DFT results

Formula & Space group & System & Method & Remark & Calculated ε(lowest unoccupied) − ε(highest occupied) [eV] \\
\hline
LiBeN & P21/c & Ge substituting for N, 1 in 16 & r²SCAN & - & 0.772 \\
rhombohedral Ti4SnTe8 & R-3m & C_i⁰, 26-atom host supercell & r2SCAN+D3(BJ) & doubtful: the moment doesn't fit the electron count, so bands are partly filled on this k-mesh & 0.000 \\